Simulation summary

crystal & symmetry & system & functional & remark & result \\
\hline
aqueous conversion of [FeI2(H2O)4]⁺ (octahedral, sextet) to [FeI2(H2O)3]⁺ (trigonal bipyramidal, sextet) & - & balanced by liquid water & PBE0-D3(BJ)/SMD//B3LYP-D4 with no outer waters & not checked against measurements & ΔG⦵ at 25 °C 11.7 kJ mol⁻¹ \\
amorphous oxide with a metal composition of In:Ga:Zn = 5:1:6 & - & O atom (neighbours Ga at 2.07 Å (which has 4 O), In at 2.16 Å (4 O), In at 2.18 Å (5 O), Zn at 2.18 Å (5 O); 2.15 Å from the defect) at an O vacancy (charge 0; the missing O was bonded to 2 In and 1 Ga; nearest metals In at 1.6 Å, Ga at 1.7 Å, In at 2.4 Å, Zn at 3.3 Å and In at 3.6 Å) & r2SCAN ΔSCF & not checked against measurements; a learned potential made the glass; it may ionize in a larger cell & ΔBE(O 1s) relative to the O mean in the defect-free film 0.31 eV \\
a shorted capacitor of polar (Pca21) Hf0.5Zr0.5O2 (001) between Ti-ended TiN(111) electrodes & - & 8 cation planes thick, ordered alloy, rock-salt TiN strained to fit the film, abrupt single-domain model, polarization counted from cubic fluorite, with 1/2 O added and 1/2 H added for each outermost cation at its top interface, polarized away from the top interface & PBEsol on r2SCAN+rVV10 geometries & not checked against measurements; the film became distorted at an interface & out-of-plane electric field E$_{z}$ inside the film (negative if antiparallel to P) -2.2 MV/cm \\
aqueous cleavage of the Si-C bond of SiF3-CH2SiH3 (a cluster model of SiC or SiCO) by F⁻ with NH4⁺ & - & 3 further explicit waters, etchant at 1 mol/L, its parts already together, associative path & PBE0-D3(BJ)/SMD//B3LYP-D4 & this method missed its lab check & Gibbs free energy barrier at 25 °C (largest rise from the reactants or any preceding minimum, including off-path minima) 116.9 kJ mol⁻¹; common logarithm of the transition-state theory (TST) rate per bond per second with 1 molar pre-associated etchant at 25 °C -7.7 \\
amorphous InGaZnO$_{4}$ with 6.9 OH groups/nm² & - & C atom (in C12H33N4Zr; bonded to 3 H and N; one of 4 alike) of reacted Zr(NEtMe)4 (turned into C12H33N4Zr (with H from the slab, on Ga and O)), coverage 0.43 per nm² & PBEsol ΔSCF on r2SCAN+rVV10 geometries & not checked against measurements; one small patch, and a learned potential made the glass; the surface is metastable, as it has a lower form; other products may be lower & ΔE$_{B}$(C 1s) referenced to the mean of 4 C atoms bonded to 3 H and N in gas-phase TEMAZ -0.85 eV \\
hydroxylated monoclinic HfO$_{2}$(001), with 7.6 bridging OH per nm² & - & reaction O-H* + O-Ta(NMe2)4* → (O)2Ta(NMe2)3* + HNMe2 (later ligand exchange; following O-H* + Ta(NMe2)5 → O-Ta(NMe2)4* + HNMe2; the grafted Ta is bonded to two O and one OH of the surface), 1.06 nm² cell & HSE06-D3(BJ)//r2SCAN+rVV10 & - & theoretical E$_{LUMO}$ − E$_{HOMO}$ of the thin slab before the step (surface states counted) 3.91 eV; E$_{HOMO}$ − E$_{vac}$ of the slab before the reaction step -5.38 eV; E$_{LUMO}$ − E$_{vac}$ of the slab before reaction -1.47 eV; theoretical thin-slab band gap with surface states for the activated complex 3.24 eV \\
Rh & Fm-3m & randomly placed Cu atoms on Rh sites, 5.8 per 100 lattice sites & DFT (PBEsol) & - & typical Cu–Cu nearest-neighbor distance 3.37 Å; typical separation of Cu from its nearest Rh neighbour 2.65 Å; typical Rh–Rh nearest-neighbor distance 2.65 Å \\
gaseous MgCl(OSiMe3) & - & name: chloro(trimethylsiloxo)magnesium & binary-encounter-Bethe (BEB) theory on G0W0 levels//ωB97X-D3(BJ) & not checked against measurements & Maxwellian EII rate coefficient at kT_e = 2 eV 4.3e-16 m³/s; Maxwellian EII rate coefficient at kT_e = 3 eV 4e-15 m³/s; Maxwellian EII rate coefficient at kT_e = 5 eV 2.8e-14 m³/s; Maxwellian EII rate coefficient at kT_e = 10 eV 1.5e-13 m³/s \\
PtAl$_{2}$ (platinum dialuminide) & #225 & $\mathrm{Zr_{Al}}$ & optB86b-vdW on r2SCAN geometries & not checked against measurements & defect formation energy of dissolved Zr, chemical potentials fixed by bulk Zr and bulk Al 0.52 eV \\
ordered Hf$_{0.5}$Zr$_{0.5}$O$_{2}$ & #7 & $\mathrm{Ta_{Hf}}$–$\mathrm{Si_{Hf}}$ pair, polar orthorhombic phase, Hf and Zr in alternate (001) planes, charge +1, C1 symmetry, local vibrational mode: the highest of 3, mainly a stretch of O-Si & r2SCAN meta-GGA & its lab check passed, but had no case like this & isotopic shift Δν in the harmonic approximation (³⁰Si relative to ²⁸Si at the Si atom of the defect) -10.0 cm⁻¹; change in harmonic vibrational frequency on ¹⁸O labelling of one ¹⁶O lying 1.64 Å from the Si of the defect -30.7 cm⁻¹ \\
Os & P63/mmc & N migration by the interstitial mechanism, in the fastest direction, along [001], under 1 bar of N2, as if the solution stayed dilute and no compound formed & RPBE + harmonic transition-state theory on rescaled r2SCAN geometries and vibrations & the same calculation in r2SCAN missed its lab check on diffusivities; reaching this path from the most stable site may cost more & base-10 logarithm of the permeability in atoms per meter per second at 100 °C -44.3; base-10 logarithm of the permeability in atoms per meter per second at 400 °C -16.6; base-10 logarithm of the permeability in atoms per meter per second at 800 °C -3.7 \\
step CH$_{3}$CH$_{2}$I* → CH$_{3}$CHI* + H* on hfac-precovered Ru(0001) (1.3 hfac/nm²) & - & 1.59 nm² cell, hfac: hexafluoroacetylacetonate & harmonic transition-state theory on optB88-vdW//rev-vdW-DF2 & the same calculation in rev-vdW-DF2 missed its lab check on clean surfaces' barriers; only an estimate, as no saddle converged; further bonds break past the saddle & log10(k$_{f}$/s⁻¹) at 200 °C 6.6; log10(k$_{f}$/s⁻¹) at 300 °C 7.6; log10(k$_{f}$/s⁻¹) at 400 °C 8.3; log10 of the backward rate constant in site⁻¹ s⁻¹ at 300 °C and unit coverages 6.4 \\
NbB$_{2}$ (niobium diboride) & #191 & vacancy-mediated migration of Sb, on Nb's site, paired with a vacancy of Nb & optB86b-vdW on r2SCAN geometries & the same calculation in r2SCAN missed its lab check & extrinsic diffusion activation energy (fixed vacancy concentration) 4.78 eV \\
ZnSe (zinc selenide) & - & $\mathrm{Mo_{Zn}}$, with the pure elements as reservoirs & HSE06 hybrid DFT & a hybrid suits this metal reservoir poorly; not checked against measurements & midgap formation energy 3.01 eV; energetically most favorable charge state, Fermi level halfway between VBM and CBM 1 e; energy of formation for net charge +2 with the electron chemical potential at the VBM 1.06 eV; energy of formation for net charge +1 with the electron chemical potential at the VBM 1.80 eV \\
monoclinic zirconium dioxide & #14 & $\mathrm{Si_{Zr}}$–$\mathrm{Al_{Zr}}$ pair, charge 0, spin 1/2, about C1 symmetry, nucleus: Al with 6 O at 1.87 to 2.02 Å, part of the defect, 4.98 Å from the atom with the most spin & DD-PBE0 on HSE06 geometries & a lower, rearranged state exists; the isotropic part lacks core polarization & ²⁷Al isotropic hyperfine coupling constant 0.09 MHz; ²⁷Al dipolar hyperfine coupling b (A$_{∥}$ = a$_{iso}$ + 2b) 0.31 MHz \\
Σ3 (11-1)/(-1-15)[1-10] asymmetric tilt grain boundary in fcc Cu & - & pulled along its normal at 0 K with the lateral lattice held, 39-site bicrystal 2.5 Å across at its narrowest with boundaries 14 Å apart & r2SCAN meta-GGA & not checked against measurements & change in the ideal tensile strength from the weaker perfect grain's (that being pulled the same way in its smallest cell) -29.5 % \\